Simulation summary

G0W0@ωB97X-D3(BJ)//ωB97X-D3(BJ) predicts that gaseous NC4H8 (name: the neutral radical of the pyrrolidino ligand) (remark: not checked against measurements) has a binding energy of occupied level 19 (counted from the highest, with levels of like energy grouped) of 27.9 eV and a binding energy of occupied level 20 (counted from the highest, with levels of like energy grouped) of 28.5 eV.

G0W0@ωB97X-D3(BJ)//ωB97X-D3(BJ) gives gaseous Ru(acac)2(CO) (name: bis(acetylacetonato)(carbonyl)ruthenium) (remark: not checked against measurements) a binding energy of occupied level 19 (counted from the highest, with levels of like energy grouped) of 14.8 eV, a binding energy of occupied level 20 (counted from the highest, with levels of like energy grouped) of 14.9 eV, a binding energy of occupied level 21 (counted from the highest, with levels of like energy grouped) of 15.0 eV, a binding energy of occupied level 22 (counted from the highest, with levels of like energy grouped) of 15.0 eV, a binding energy of occupied level 23 (counted from the highest, with levels of like energy grouped) of 15.3 eV and a binding energy of occupied level 24 (counted from the highest, with levels of like energy grouped) of 16.1 eV.